First-principles data

When W replacing Hf near the interface of amorphous HfO<sub>2</sub> on a single WS<sub>2</sub> layer (interface 1, depth 2.2 Å into a-HfO<sub>2</sub>, 7 oxygen neighbors) is calculated with r2SCAN+rVV10 (remark: one site in one model; a metastable level in HSE06; the defect moves or rebonds away from this site; the same calculation in HSE06 missed its lab check), the thermodynamic charge transition level ε(0/-1) relative to the valence band maximum of monolayer WS<sub>2</sub> is 1.69 eV.